Calculated properties

BaNiPdP4 in I-4m2, No. 119
functional: r2SCAN+rVV10
formation energy: -0.7 eV per atom

LiCaCl3 in Cmc2_1, No. 36, applied [001]–[010] shear of +1.12%
functional: LDA
energy relative to the unstrained cell: 0.101 meV/atom
shear stress: 0.162 GPa

CaGe4O9 in C2, No. 5, biaxially strained by +1% in the (010) plane
functional: PBEsol
remark: doubtful
hole mass (harmonic mean over directions): 3.444 m_e

MnFe5Al6 in P4/mmm
functional: PBEsol
lattice constant a: 2.856 Å
lattice constant c: 17.37 Å
density: 5.816 g/cm³
mean distance to the nearest neighbour: 2.472 Å
shortest distance from Al to its first shell of neighbours: 2.448 Å
longest distance from Al to its first shell of neighbours: 2.856 Å